Calculated properties

DFT-LDA gives AsPO2F6 (P-1, No. 2) (at 8 GPa) a calculated band gap of 5.1 eV.
DFT (PBEsol) gives AlSrF6 (Fm-3m, No. 225) a Poisson's ratio (Hill average) of 0.357.